Computed values

We ran DFT-LDA on a neutral gallium-on-nickel antisite in AgNi2GaF8 (#65) (24-atom cell) and found that its computed energy gap between occupied and unoccupied states is 0.000 eV. When Ga substituting for Pt (site 3 of 3) in Pt5Au (P4/mmm) (1 in 20) is calculated with r2SCAN meta-GGA, the electronic DOS in a window of about ±0.4 eV centered on the Fermi energy is 1.107 states/eV per atom. We ran DFT (PBEsol) on GaAlSTeSe (P1) and found that its computed E_gap is 1.79 eV. When molybdenum at the tungsten position (14-fold site) in Ta3W4Cr (#123) (1 in 16) is calculated with optB86b-vdW (remark: doubtful: it includes the strain energy of another functional's geometry), the substitution energy is -0.06 eV. We ran DFT (PBEsol) on Mg6ZnInGa (P-62c) and found that its electronic DOS in a window of about ±0.4 eV centered on the Fermi energy is 0.389 states/eV per atom and its formation energy referenced to the P-62m phases of Mg6ZnGa2 and Mg6ZnIn2 is 4.393 meV atom⁻¹. We ran mBEEF on the MgBe2Te3(010) surface (#9) (12.6 Å film) (remark: doubtful: it includes the strain energy of another functional's geometry) and found that its surface energy γ is 0.38 J/m^2. When the (010) surface of V5Si (Cmmm) (18.3 Å film) is calculated with r2SCAN+D3(BJ)-ATM, the surface energy γ is 3.39 J/m^2. When the Y3Rh2PdIn3(10-10) surface (#189) (19.4 Å film) is calculated with rev-vdW-DF2, the work function is 3.59 eV.